Simulation summary

| crystal | space group | theory | electron effective mass m* [m_0] |
|---|---|---|---|
| MgPb3SnTe5 | R3m | r2SCAN | 0.16 |